Computed values

SrBi2Sc2O7 (space group R32) by r²SCAN (remark: doubtful: two programs disagree under PBEsol) → cell length c 23.66 Å
GaVO4 (space group I-4), at 4 GPa by HSE06 → cell length c 8.187 Å, density 3.395 g/cc, mean distance to the closest neighbouring atom 1.714 Å, d_min(V–first shell) 1.693 Å, maximum distance from V to its first-shell neighbors 1.693 Å, ΔV/V -27.59 %
GaAl₄P₅ (space group I-4, tetragonal), +0.5% biaxial strain in the (110) plane by r²SCAN → cell length c 5.501 Å, density 2.676 g/cc, mean distance to the closest neighbouring atom 2.373 Å, d_min(P–first shell) 2.372 Å, maximum distance from P to its first-shell neighbors 2.378 Å, out-of-plane strain ε_⊥ for the (110) orientation -0.377 %
BaPtCd₃ (space group I4mm, tetragonal) by r²SCAN (remark: doubtful) → cell length c 12.58 Å
La₂ZnSn (space group Pmm2, orthorhombic) by r²SCAN → cell length c 5.273 Å
VPt (space group P4/nmm, tetragonal) by r²SCAN (remark: doubtful) → cell length c 5.748 Å
BaCdOPo (space group P6₃mc, hexagonal), +0.75% biaxial strain in the (10-10) plane by r²SCAN → cell length c 13.60 Å, density 6.586 g/cc, mean distance to the closest neighbouring atom 2.454 Å, d_min(Ba–first shell) 2.650 Å, maximum distance from Ba to its first-shell neighbors 2.665 Å, out-of-plane strain ε_⊥ for the (10-10) orientation -0.655 %
NiAs-type niobium monosulfide, +3% biaxial strain in the (10-10) plane by r²SCAN → cell length c 6.827 Å, density 6.455 g/cc, mean distance to the closest neighbouring atom 2.549 Å, d_min(Nb–first shell) 2.549 Å, maximum distance from Nb to its first-shell neighbors 2.564 Å, out-of-plane strain ε_⊥ for the (10-10) orientation -2.924 %; vs expt.: unstrained NbS (NiAs type, P63/mmc): a = 3.32, c = 6.46 Å